BeSeTeZn (space group P3m1, no. 156) was studied in LDA, where its lowest optical phonon at the zone centre (negative if imaginary) equals 59.98 cm⁻¹.
Within DD-RSH-CAM, HgMg₂Se₈Zn₅ (space group P3m1, no. 156) (uniaxially strained by -1.5% along [112̄0]) is found to have a theoretical band gap of 1.98 eV.
Within MACE-MPA-0 (machine-learned potential), CaLaRu₂Sn₂ (space group P4mm, no. 99) ((001) plane strained biaxially by +3%) is found to have a lowest optical phonon at the zone centre (negative if imaginary) of 68.30 cm⁻¹.
Ba₂BiIrO₆ (space group P1̄, no. 2) was studied in HSEsol, where its largest spin moment on one atom equals 1.023 μB.
Within PET-OMat-S (machine-learned potential), SrHf2Pt2 (space group I4/mmm) is found to have an elastic constant C44 of 36.94 GPa, a Poisson's ratio (Hill average) of 0.318, a longitudinal speed of sound in a polycrystal of 3.591 km/s, a transverse speed of sound in a polycrystal of 1.855 km/s and an elastic Debye temperature of 215.0 K.
Within PBEsol, MgTe₂Zn (space group P4̄m2, no. 115) ((100) plane strained biaxially by +0.5%) is found to have an energy relative to the unstrained cell of 0.224 meV/atom and a mean in-plane stress, positive in tension of 0.380 GPa.
Within PBEsol, Al₆CuTa (space group P4/mmm, no. 123) is found to have a formation energy of -0.10 eV/atom.
Within LDA+SOC, hexagonal close-packed rhodium metal is found to have a density of states within about 0.2 eV of the Fermi level of 1.647 states/eV per atom and a mean Fermi velocity of 3.963 10⁵ m/s.